Simulation summary

At the r2SCAN level, NiPd4Cu4 (space group I4/mmm) shows an elastic stiffness constant C11 of 283 GPa, an elastic stiffness constant C12 of 90.3 GPa, an elastic stiffness constant C13 of 146 GPa, an elastic stiffness constant C33 of 227 GPa, an elastic stiffness constant C44 of 85.5 GPa and an elastic stiffness constant C66 of 27.2 GPa. At the r2SCAN level, BaOSeZn (space group Cmcm, #63) shows an elastic stiffness constant C44 of 29.3 GPa, an elastic stiffness constant C55 of 26.8 GPa and an elastic stiffness constant C66 of 47.7 GPa. At the r²SCAN+U level, BaBi3Fe3TiO12 (space group R3) shows an elastic stiffness constant C15 of -1.8 GPa. At the r2SCAN level, Li4MoO5 (space group P-1, #2) shows an elastic stiffness constant C11 of 220 GPa, an elastic stiffness constant C12 of 27.0 GPa, an elastic stiffness constant C13 of 41.5 GPa, an elastic stiffness constant C22 of 186 GPa, an elastic stiffness constant C23 of 38.1 GPa and an elastic stiffness constant C33 of 197 GPa. According to r2SCAN, Ag4Ba3Sr (space group Pm, #6) has an elastic stiffness constant C44 of 14.0 GPa, an elastic stiffness constant C55 of 12.4 GPa, an elastic stiffness constant C66 of 15.7 GPa, an elastic stiffness constant C15 of 0.2 GPa, an elastic stiffness constant C25 of 0.2 GPa and an elastic stiffness constant C35 of -0.8 GPa. According to r2SCAN, Fe6ScSi6 (space group P6/mmm, #191) has an elastic stiffness constant C11 of 298 GPa, an elastic stiffness constant C12 of 85.3 GPa, an elastic stiffness constant C13 of 62.0 GPa, an elastic stiffness constant C33 of 427 GPa and an elastic stiffness constant C44 of 97.8 GPa. According to r2SCAN, Y6Zn2S3 (space group C2/m) has an elastic stiffness constant C11 of 126 GPa, an elastic stiffness constant C12 of 36.1 GPa, an elastic stiffness constant C13 of 48.0 GPa, an elastic stiffness constant C22 of 121 GPa, an elastic stiffness constant C23 of 49.2 GPa and an elastic stiffness constant C33 of 91.5 GPa. According to r2SCAN, LaTa2O6 (space group C2/m) has an elastic stiffness constant C44 of 61.3 GPa, an elastic stiffness constant C55 of 68.7 GPa, an elastic stiffness constant C66 of 45.1 GPa, an elastic stiffness constant C15 of 31.8 GPa, an elastic stiffness constant C25 of 19.3 GPa and an elastic stiffness constant C35 of -5.5 GPa.